First-principles data

Task: estimate the PBE result for In3Ag3Mg2 in P-6m2.
Answer: density of states within about 0.2 eV of the Fermi energy 0.298 states/eV per atom